tetragonal La2PdPt3Ga4 in P-4m2, no. 115 | r²SCAN | volume 19.5 A^3/atom
monoclinic TlHF3 in C2/c, no. 15 | r²SCAN | r²SCAN bandgap excluding SOC 2.07 eV
orthorhombic NaCuCl2 in Pnma, no. 62 | r²SCAN | minimum copper–chlorine bond distance d_min 2.12 Å | minimum sodium–chlorine bond distance d_min 2.78 Å
cubic Bi2MgSe4 in Fd-3m, no. 227 | HSE | computed minimum direct band gap 2.38 eV | computed band gap including spin-orbit coupling 1.37 eV | computed spin-orbit-corrected direct band-gap energy 1.84 eV